When Cs$_{3}$AlO$_{3}$ (P2$_{1}$/c) is calculated with PBEsol, the effective mass of electrons is 0.41 mₑ.
We ran PET-OMAD-S+D3(BJ) (machine-learned potential) on InGaAlN$_{3}$ (P3m1) and found that its lowest zone-center optical phonon frequency (negative if imaginary) is 55.35 1/cm.
When ZrTiN$_{2}$ (P4/mmm) is calculated with r²SCAN, the formation energy per atom is -1.90 eV per atom.
When SnZnTe$_{2}$ (P$\bar{6}$m2) is calculated with PBE+D3(BJ), the formation energy per atom is -0.09 eV per atom.
We ran revPBE on TlBiS2 (R-3m) and found that its calculated band gap E$_{g}$ is 0.55 eV. When TlBiS2 (R-3m) is measured, the band gap is 0.4 eV.
We ran PBEsol on BST 50/50 (P4mm) (uniaxial [110] strain of -1.6%) and found that its effective mass of electrons is 0.57 mₑ.
When PbSi$_{7}$C$_{4}$Ge$_{4}$ (P3m1) is calculated with rev-vdW-DF2, the a-axis length is 3.074 Å, the lattice parameter c is 30.96 Å, the volumetric mass density is 4.867 g/cm^3 and the average nearest-neighbor distance ⟨d$_{NN}$⟩ is 2.191 Å.
When Sb$_{4}$AlGaN$_{3}$P$_{3}$ (P3m1) (constrained to the In$_{4}$AlGaN$_{3}$P$_{3}$ lattice) is calculated with LDA, the average nearest-neighbor distance ⟨d$_{NN}$⟩ is 2.214 Å and the Sb-site bond distance averaged over the first neighbor shell is 2.406 Å.